First-principles data

Formula & Symmetry & Case & Method & Result \\
\hline
Cu4 Ru1 Y5 (1 0 1) surface & P4/mmm, tetragonal & 10.0 Å thick film & r2SCAN+SOC & electron work function 3.43 eV \\
Ge6 Pd3 Pt5 Si2 & Pm, monoclinic & neutral palladium on the platinum site (next to 5 Ge, 2 Pd, 2 Pt and 1 Si), cell size N$_{atoms}$ = 32 & r2SCAN & electronic DOS in a window of about ±0.4 eV centered on the Fermi energy 0.268 states/eV per atom \\
LaCoPO & - & (100) film, about 10 Å thick, with Y for the outermost La & PBEsol & electron work function 4.13 eV \\
Au1 In1 Ni2 (10$\bar{1}$0) surface & P6mm, hexagonal & 5.8 Å thick film & PBEsol & electron work function 4.44 eV \\
In1 Si1 Te3 & P$\bar{3}$1m, trigonal & 2D form, N = 3 layers & rev-vdW-DF2 & cleaving energy 0.30 J/m^2 \\
Au2 Cu1 (0 1 0) surface & Pnma, orthorhombic & 8.0 Å thick film & r2SCAN & electronic DOS in a window of about ±0.2 eV centered on the Fermi energy 0.337 states/eV per atom \\
ZrTi3N2 & Amm2 & neutral Ti-on-Zr antisite, 24-atom cell & r2SCAN & electronic DOS in a window of about ±0.4 eV centered on the Fermi energy 0.495 states/eV per atom \\
Fe2 Ni7 (0001) surface & P$\bar{3}$1m, trigonal & 12.0 Å thick film & r2SCAN & mean nearest-neighbour distance 2.448 angstrom; geometric slab thickness excluding atomic radii 10.01 angstrom; smallest interatomic separation 2.436 angstrom \\